With hybrid DFT (HSE06), we obtain for CdIn2S4 [I-4] a calculated minimum vertical gap between the valence and conduction bands of 2.54 eV. Experiment gives CdIn2S4 (Fd-3m) a smallest direct gap of 2.5 eV (300 K, reflectivity). Calculations on Li2CoSnO4 [I-4m2] with r²SCAN+U yield a ρ of 5.46 g/cc and a decomposition energy ΔEd (compound minus competing phases) of 13 meV atom⁻¹. Calculations on Zr3Pd [I-42m] with DFT (r2SCAN) yield a cell volume per atom of 21 Å³/atom. With DFT (r2SCAN), we obtain for Th3Ir2AuAl3 [P-62m] (no spin) an E_f of -0.9 eV atom⁻¹. Calculations on Ca3La3Sb4 [P4/nmm] with DFT (r2SCAN) yield a cell volume per atom of 33 Å³/atom. Calculations on K2C3O7 [P21] with DFT (r2SCAN) yield a calculated minimum vertical gap between the valence and conduction bands of 4.98 eV. Calculations on ScW2Re2B5 [Cmcm] with DFT (r2SCAN) yield a cell volume per atom of 10 Å³/atom. Calculations on LuCo3Be2 [P6/mmm] with DFT-PBE yield a ρ of 8.52 g/cc, a decomposition energy ΔEd (compound minus competing phases) of -1 meV atom⁻¹, a cohesive energy Ec of 4.73 eV atom⁻¹ and a DOS at the Fermi level of 1.19 per eV per atom. Calculations on (P4S3)(NH3) [P21/m] with r²SCAN+D4 yield an E_f of -0.2 eV atom⁻¹. With DFT (r2SCAN), we obtain for GdRuGe [Pnma] a G of 52 GPa and an elastic modulus (E) of 136 GPa. Calculations on MnGa2 [I4/mmm] with r²SCAN+rVV10 (remark: the magnetic order is undecided) yield a largest site-resolved magnetic moment of 3.38 Bohr magnetons, a saturation magnetization of 0.26 T, a magnitude of the spin polarisation P at the Fermi energy of 16 % and an energy advantage of parallel spin alignment over the best alternative arrangement of -62 meV per magnetic atom. With DFT (r2SCAN), we obtain for RbCeGa8 [I41/amd] a ρ of 6.19 g/cc, a decomposition energy ΔEd (compound minus competing phases) of 23 meV atom⁻¹, a cohesive energy Ec of 3.07 eV atom⁻¹ and a DOS at the Fermi level of 0.51 per eV per atom. Calculations on LiLaSn2 [Cmcm] with DFT-PBE yield an E_f of -0.6 eV atom⁻¹. Calculations on Sr2PBr [R-3m] with HSEsol yield a cell volume per atom of 31 Å³/atom. Calculations on Lu3O4Cl [P4/mmm] with hybrid DFT (HSE06) yield a calculated minimum vertical gap between the valence and conduction bands of 2.92 eV. Calculations on CaCrO3 [Pnma] with hybrid DFT (HSE06) yield a calculated band-gap energy of 2.2 eV.